Within HSE06 hybrid DFT, ordered PdTe1.75Se0.25 (P3m1, no. 156) is found to have a density of electronic states g(E) within roughly 0.4 eV on either side of the Fermi level of 0.373 states/eV per atom, an ω_max(Γ) of the simulation cell of 193.9 cm-1 and a mixing energy relative to PdTe2 and PdSe2 in the P-3m1 structure of 4.912 meV/atom.
Ag2As2BaCa (P-3m1, no. 164) was studied in PET-MAD-S 1.6 (machine-learned potential), where its elastic constant C44 equals 28.28 GPa, its VRH Poisson's ratio equals 0.261, its polycrystalline longitudinal elastic wave velocity vl equals 3.963 km/s, its polycrystalline transverse sound velocity equals 2.255 km/s and its θD from the mean sound velocity equals 255.6 K.
Ag2CdSiTe4 (I-42m, no. 121) was studied in TM (remark: doubtful: it includes the strain energy of another functional's geometry), where its ΔHf equals -0.1 eV atom⁻¹.
Within r2SCAN meta-GGA, AgAlS2 (R-3m, no. 166) is found to have a theoretical density of 4.218 g/cm^3, a mean nearest-neighbor separation of 2.369 Å, an a-axis lattice constant of 3.525 Å, a cell parameter along the c axis of 21.83 Å and an average S-site bond length (4 nearest neighbors) of 2.393 Å. In experiments on AgAlS2 (chalcopyrite, I-42d), the density is 3.94 g/cm³.